At the TPSS level, tetragonal CaPbTe₂ (space group No. 123) (under biaxial strain of +2.4% in the (001) plane) shows a conduction-band effective mass of 0.15 m0.

According to GGA-PBEsol, rhombohedral Cu₂Cd₃P₁₀ (space group No. 160) (uniaxial [11̄00] strain of +1%) has a volume per atom of 18.9 Å³ per atom.